BiU2N2(101) [I4/mmm], film 7.4 angstroms in thickness
functional: DFT (LDA)
vacuum work function: 2.64 eV

SnNiNb(110) [F-43m], film 6.3 angstroms in thickness
functional: optB86b-vdW
vacuum work function: 4.65 eV

Ag5Pd(010) [Cmmm], film 12.0 angstroms in thickness
functional: hybrid DFT (HSE06)
vacuum work function: 4.20 eV

Ca2Pd6Sb [C2/m], (100) surface, 9.5 Å film
functional: DFT-PBEsol
vacuum work function: 3.90 eV